r²SCAN+rVV10 gives one Xe atom in a-Si:H supercell of composition H<sub>12</sub>Si<sub>108</sub> (hydrogen atomic fraction 10%) (most favorable site in one cell, center to nearest glass atom 2.82 Å before insertion, shortest contact after insertion 3.05 Å for Xe–Si) (remark: not checked against measurements; a learned potential made the glass) an insertion energy (from the gas phase, negative when bound) of 1.45 eV and a ZPE correction to E<sub>sol</sub> of 0.02 eV. RPBE on r²SCAN geometries predicts that Na incorporated on the Si sublattice (NaSi) in hexagonal NbSi<sub>2</sub> (niobium disilicide) (P6<sub>2</sub>22, #180) (chemical potentials bounded by the elemental phases or spontaneous vacancy formation, competing compounds not considered) (remark: not checked against measurements) has a heat of solution of bulk sodium at the Nb-rich limit of 2.50 eV and a heat of solution of bulk sodium at the Si-rich limit of 3.29 eV. RPBE on r²SCAN geometries gives Ti on Ru's site in Ru2Al3 (I4/mmm) (rich limits set by the pure elements or spontaneous vacancies, ignoring other compounds) (remark: not checked against measurements) a heat of solution of bulk titanium at the Ru-rich limit of 0.94 eV and a heat of solution of bulk titanium at the Al-rich limit of -0.75 eV. r²SCAN gives an interstitial W atom (W<sub>i</sub>) in hexagonal HfB<sub>2</sub> (hafnium diboride) (P6/mmm, #191) (remark: not checked against measurements; may not be converged with the cell's size; it pushes an atom of B off its site) a heat of solution of W from bulk tungsten of 13.77 eV. HSE06 on r²SCAN geometries gives an excess Ta atom in non-crystalline Al<sub>2</sub>O<sub>3</sub> (net charge +4, Fermi energy at midgap, cell average over ground-state sites) (remark: not checked against measurements; a learned potential made the glass) an insertion energy relative to an isolated Ta atom of -7.01 eV. optB86b-vdW on r²SCAN geometries gives Au incorporated on the Ti sublattice (AuTi) in orthorhombic TiSi (titanium monosilicide) (Pnma, #62) (chemical potentials bounded by the elemental phases or spontaneous vacancy formation, competing compounds not considered) (remark: not checked against measurements) a heat of solution of bulk gold at the Ti-rich limit of 3.23 eV and a heat of solution of bulk gold at the Si-rich limit of 1.68 eV. rev-vdW-DF2 on r²SCAN+rVV10 geometries predicts that one Ne atom in ZnSnO<sub>3</sub> with an amorphous structure (most favorable site in one cell, center to nearest glass atom 2.44 Å before insertion, shortest contact after insertion 2.53 Å for Ne–O) (remark: not checked against measurements; a learned potential made the glass; the energy may include a settling of the glass) has an insertion energy (from the gas phase, negative when bound) of 0.42 eV. RPBE on r²SCAN geometries predicts that interstitial Pd in Ta2C (P-3m1) (remark: not checked against measurements) has a heat of solution of Pd from bulk palladium of 5.54 eV. PBEsol on r²SCAN geometries gives Ca incorporated on the Pd sublattice (CaPd) in hexagonal Pd<sub>2</sub>Si (palladium silicide) (P-62m, #189) (lowest-energy inequivalent site, rich limits bounded by the elemental phases or spontaneous vacancy formation, competing compounds not considered) (remark: not checked against measurements) a heat of solution of bulk calcium at the Pd-rich limit of 0.10 eV and a heat of solution of bulk calcium at the Si-rich limit of -1.04 eV. RPBE on rescaled r²SCAN geometries gives chlorine trapped by the carbon vacancy in cubic HfC (hafnium carbide) (Fm-3m, #225) (Cl coordination: 6 Hf, incl. E<sub>f</sub>(V_C) vs. elemental C, Cl source: HCl, H<sub>2</sub> released) (remark: not checked against measurements) a dissolution energy neglecting zero-point vibrations of 1.85 eV and an E<sub>sol</sub> incl. r2SCAN ZPE of 1.87 eV. PBEsol on r²SCAN geometries gives bismuth interstitial in hydrogenated silicon nitride glass (SiN:H), 20 at.% hydrogen (net charge +2, Fermi energy at midgap, cell average over ground-state sites) (remark: not checked against measurements; the glass is a bond-switching model; the guest binds to a flaw of the glass in some cells) an incorporation energy with respect to bulk Bi of 3.44 eV and an insertion energy relative to an isolated Bi atom of 0.54 eV. HSE06 on r²SCAN geometries gives an extra Ir atom in amorphous Y2Si2O7 (charge 0, mean over cells' lowest sites) (remark: not checked against measurements; a learned potential made the glass; the glass settled further in some cells) an insertion energy relative to an isolated Ir atom of -2.46 eV. optB86b-vdW on r²SCAN geometries gives Ca on Ni's site in NiSi (Pnma) (rich limits set by the pure elements or spontaneous vacancies, ignoring other compounds) (remark: not checked against measurements) a heat of solution of bulk calcium at the Ni-rich limit of 3.98 eV and a heat of solution of bulk calcium at the Si-rich limit of 3.00 eV. r²SCAN predicts that Ge incorporated on the Al sublattice (GeAl) in tetragonal NbAl<sub>3</sub> (niobium trialuminide) (I4/mmm, #139) (energetically preferred site among the inequivalent ones) (remark: not checked against measurements) has a Ge impurity formation energy, referenced to bulk Ge and bulk Al of 0.50 eV. r²SCAN predicts that interstitial S in Ta (P42/mnm) (most stable site, S next to 7 Ta, S taken from H2S with release of H2) (remark: not checked against measurements) has a dissolution energy neglecting zero-point vibrations of -0.41 eV and a ZPE-corrected solution energy of -0.48 eV. r²SCAN+rVV10 gives one Ar atom in TiSi<sub>2</sub>O<sub>6</sub> with an amorphous structure (most favorable site in one cell, center to nearest glass atom 3.08 Å before insertion, shortest contact after insertion 3.13 Å for Ar–O) (remark: not checked against measurements; a learned potential made the glass) an insertion energy (from the gas phase, negative when bound) of -0.26 eV and a ZPE correction to E<sub>sol</sub> of 0.01 eV. RPBE on rescaled r²SCAN geometries gives argon trapped by the silicon vacancy in orthorhombic TiSi<sub>2</sub> (titanium disilicide) (Fddd, #70) (Ar with 5 Ti and 9 Si neighbors, including vacancy formation, chemical potentials from gaseous Ar and pure Si) (remark: not checked against measurements) a dissolution energy neglecting zero-point vibrations of 6.67 eV and an E<sub>sol</sub> incl. r2SCAN ZPE of 6.71 eV. r²SCAN predicts that an interstitial Ir atom (Ir<sub>i</sub>) in cubic Ni<sub>3</sub>Si (trinickel silicide) (Pm-3m, #221) (remark: not checked against measurements; it pushes an atom of Ni off its site) has a heat of solution of Ir from bulk iridium of 3.96 eV. r²SCAN predicts that Mo incorporated on the Nb sublattice (MoNb) in tetragonal Nb<sub>4</sub>N<sub>3</sub> (I4/mmm, #139) (energetically preferred site among the inequivalent ones) (remark: not checked against measurements) has a Mo impurity formation energy, referenced to bulk Mo and bulk Nb of 1.18 eV. DD-PBE0 on r²SCAN geometries predicts that an excess Rh atom in non-crystalline Nb<sub>2</sub>O<sub>5</sub> (net charge +2, Fermi energy at midgap, cell average over ground-state sites) (remark: not checked against measurements; a learned potential made the glass) has an insertion energy relative to an isolated Rh atom of -4.73 eV. PBEsol on r²SCAN geometries predicts that Mn incorporated on the Ni sublattice (MnNi) in cubic NiSi<sub>2</sub> (nickel disilicide) (Fm-3m, #225) (remark: not checked against measurements) has a Mn impurity formation energy, referenced to bulk Mn and bulk Ni of -0.47 eV. optB86b-vdW on r²SCAN geometries predicts that an interstitial In atom (In<sub>i</sub>) in orthorhombic Mo<sub>2</sub>C (dimolybdenum carbide) (Pbcn, #60) (remark: not checked against measurements) has a heat of solution of In from bulk indium of 7.59 eV. optB86b-vdW on r²SCAN geometries gives an interstitial Ta atom (Ta<sub>i</sub>) in cubic WN (tungsten mononitride) (Pm-3m, #221) (remark: not checked against measurements) a heat of solution of Ta from bulk tantalum of -0.81 eV. r²SCAN predicts that Be incorporated on the C sublattice (BeC) in cubic NbC (niobium monocarbide) (Fm-3m, #225) (chemical potentials bounded by the elemental phases or spontaneous vacancy formation, competing compounds not considered) (remark: not checked against measurements) has a heat of solution of bulk beryllium at the Nb-rich limit of 1.64 eV and a heat of solution of bulk beryllium at the C-rich limit of 1.70 eV.